crystal	space group	method	remark	Pugh's ratio B/G	longitudinal wave velocity [km s⁻¹]	shear wave velocity [km s⁻¹]	average elastic wave velocity v_m [km s⁻¹]	Debye temperature T_D [K]	κ_L,min [W m-1 K-1]
IrRhV2	No. 65	r2SCAN meta-GGA	metallic, and in good metals electrons carry most of the heat	2.09	5.84	3.16	3.53	440	1.2
Hf2IrPd	No. 12	r2SCAN meta-GGA	metallic, and in good metals electrons carry most of the heat	4.07	3.84	1.65	1.86	211	0.57
Y4TeSeS2	P2/m	r2SCAN meta-GGA	metallic, and in good metals electrons carry most of the heat	1.95	5.05	2.79	3.11	321	0.71
AuCuGe	No. 129	r2SCAN meta-GGA	metallic, and in good metals electrons carry most of the heat	6.48	3.43	1.23	1.39	165	0.52
YCo2Al9	P6/mmm	r2SCAN meta-GGA	metallic, and in good metals electrons carry most of the heat	1.79	6.86	3.88	4.32	503	1.2
TlClO4 (thallium(I) perchlorate)	No. 62	r2SCAN meta-GGA	-	3.38	2.40	1.11	1.25	145	0.39
ordered CuGaTe0.5S1.5	No. 5	r2SCAN meta-GGA	-	2.12	4.97	2.67	2.98	324	0.76
Au3Ca2Ge	No. 25	r2SCAN meta-GGA	metallic, and in good metals electrons carry most of the heat	2.49	3.32	1.70	1.90	202	0.48
C2H2AgClN2S2	No. 19	r2SCAN+rVV10	-	2.74	3.30	1.64	1.84	222	0.60
FeKO6Te	No. 149	r2SCAN+U	-	1.92	4.92	2.73	3.04	369	0.96
AlCr4V	No. 123	r2SCAN meta-GGA	metallic, and in good metals electrons carry most of the heat	1.21	6.38	4.00	4.40	553	1.4
C4MoTi4	No. 87	r2SCAN meta-GGA	metallic, and in good metals electrons carry most of the heat	1.50	8.86	5.26	5.83	776	2.2
Ba2CaPd9	No. 166	r2SCAN meta-GGA	metallic, and in good metals electrons carry most of the heat	3.13	3.95	1.87	2.10	232	0.59
Co2PdSe4	Fd-3m	r2SCAN meta-GGA	metallic, and in good metals electrons carry most of the heat	3.93	4.52	1.97	2.22	252	0.68
stoiberite (Cu5O10V2)	-	r2SCAN meta-GGA	-	1.66	4.71	2.72	3.02	396	1.1
Ca4Cu3Ga	No. 25	r2SCAN meta-GGA	metallic, and in good metals electrons carry most of the heat	2.26	4.14	2.18	2.44	251	0.56
Ge4Pt3TiY2	No. 115	r2SCAN meta-GGA	metallic, and in good metals electrons carry most of the heat	3.91	4.32	1.89	2.13	240	0.64
MgN4ScZr2	No. 74	r2SCAN meta-GGA	metallic, and in good metals electrons carry most of the heat	1.35	8.79	5.36	5.92	780	2.1
Sn5W8O22	P63/m	r2SCAN+U	-	1.79	3.93	2.22	2.47	307	0.81
Sb2SrZr	No. 166	r2SCAN+rVV10	metallic, and in good metals electrons carry most of the heat	1.75	4.17	2.37	2.64	253	0.51
Sr2NiRuZn6	R-3m	r2SCAN meta-GGA	metallic, and in good metals electrons carry most of the heat	2.62	4.13	2.07	2.33	254	0.62
F11Fe6O	No. 1	r2SCAN+U	-	3.08	6.16	2.93	3.30	429	1.3
Ga3Ir4La2Mg	No. 115	r2SCAN meta-GGA	metallic, and in good metals electrons carry most of the heat	3.50	4.05	1.84	2.08	231	0.60
Ga8Mg2Zn	No. 123	r2SCAN meta-GGA	metallic, and in good metals electrons carry most of the heat	4.52	3.69	1.53	1.73	196	0.55
B6CrTa2	No. 191	r2SCAN meta-GGA	metallic, and in good metals electrons carry most of the heat	1.30	7.41	4.56	5.04	728	2.2
BiO3Rb3	No. 198	r2SCAN meta-GGA	-	2.23	2.48	1.32	1.47	151	0.34
NbV14W	No. 65	r2SCAN meta-GGA	metallic, and in good metals electrons carry most of the heat	3.24	5.51	2.58	2.90	359	1.0
Bi3S6Y	No. 11	r2SCAN+rVV10	-	2.55	3.47	1.76	1.97	201	0.45
CrMoO6Ta	No. 15	r2SCAN+U	-	2.55	6.97	3.54	3.96	531	1.6
Ti3Pd2In3	Immm	r2SCAN meta-GGA	metallic, and in good metals electrons carry most of the heat	2.49	4.68	2.40	2.68	305	0.77
LiNaTe	No. 62	r2SCAN+rVV10	-	1.54	3.72	2.20	2.43	251	0.54
FeGaRu2	No. 225	r2SCAN meta-GGA	metallic, and in good metals electrons carry most of the heat	1.98	6.19	3.40	3.79	477	1.3